Calculated properties

| Compound | Space group | Case | Theory | Remark | Result |
|---|---|---|---|---|---|
| BaZnSi3 | I-4m2 | - | PET-MAD-S 1.6 (machine-learned potential) | without LO-TO splitting | highest Γ-point phonon frequency 302 cm^-1 |
| BeCuGe2As4 | I-42m | - | r²SCAN+SOC | doubtful: it includes the strain energy of another functional's geometry | heat of formation -0.11 eV per atom |
| ordered PbS₀.₂₅Se₀.₇₅ | R3m | - | HSEsol | - | computed direct gap Eg,dir 1.871 eV |
| InFeB₂O₆ | R3̄ | under uniaxial strain of -1% in the [112̄0] direction | DFT-PBEsol | not the ground state | computed Eg 0.69 eV |
| BaSrPtGa | R3m | - | MACE-MPA-0 (machine-learned potential) | - | volume 36.5 Å³ per atom |
| Ag2AsGaO4 | P-3m1 | - | DFT-r2SCAN | without LO-TO splitting | highest Γ-point phonon frequency 664 cm^-1 |
| chromium gallium carbide | R3m | - | DFT (LDA) | - | average DOS within approximately ±0.2 eV of the Fermi level 0.740 states/eV per atom; Fermi velocity averaged over the Fermi surface 2.761 10⁵ m/s |
| Ba₃HfSn₂O₉ | P3̄m1 | - | mBEEF | doubtful | mh* (harmonic average over directions) 1.198 mₑ |
| Sc₃Sb₂Te | P3̄m1 | - | DFT (LDA) | - | volume 23.8 Å³ per atom |
| EuTi₂Ir₂ | I4/mmm | in the CaTi₂Ir₂ lattice | DFT-PBEsol | - | lowest optical phonon frequency at Γ (imaginary shown as negative) 89.56 cm^-1 |
| ordered Sn₀.₅SiGe₁.₅N₄ | Pm | - | PET-OMAD-S+D3(BJ) (machine-learned potential) | - | G_Hill 69.79 GPa; E_VRH 182.0 GPa; ω_max(Γ) of the simulation cell 983.6 cm^-1; formation energy referenced to the Pm phases of SnSi₅N₈ and SnGe₅N₈ -1.074 meV per atom; polycrystalline Poisson's ratio ν (Hill average) 0.304; HV (empirical estimate) 10.54 GPa |
| MgZnP | C2/m | - | RPA@r²SCAN | - | heat of formation -0.43 eV per atom |
| Ba2SrCdS4 | Cmmm | - | evGW0@r²SCAN | - | computed Eg 2.74 eV |
| Ni2In-type MnPtGa | - | - | DFT-HSE06 | - | lowest optical phonon frequency at Γ (imaginary shown as negative) 66.15 cm^-1 |
| GaAlB2N4 | Amm2 | -2.25% biaxial strain in the (001) plane | PET-OMat-S (machine-learned potential) | - | volume 8.1 Å³ per atom |
| La₂NiZnC | P4/mmm | - | r²SCAN+SOC | - | average DOS within approximately ±0.4 eV of the Fermi level 0.773 states/eV per atom |